Calculated properties

| Compound | Symmetry | Case | Functional | Result |
|---|---|---|---|---|
| ScCuSnS3 | Cmc21 | - | r2SCAN+SOC | conduction-band effective mass 0.75 m_e |
| MgHgZnSe3 | P3m1 | neutral F interstitial, 24-atom cell | GGA-PBEsol | theoretical widest band gap in the vicinity of the Fermi level 0.512 eV; theoretical HOMO-LUMO gap 0.000 eV |
| AuInSn | F-43m, #216 | In-site Zn (Zn(In)), 1 in every 8 substituted | HSE06 hybrid DFT | substitution energy E_sub 0.00 eV |
| ordered In0.5Ga0.5Se | P3m1, #156 | - | rev-vdW-DF2 | average volume per atom 27.3 A^3/atom |